Calculated properties

BaPbCu4O6 (C2/m) | r²SCAN | mean distance from Ba to its 8 nearest neighbours 2.754 Å | mean distance from Pb to its 8 nearest neighbours 2.720 Å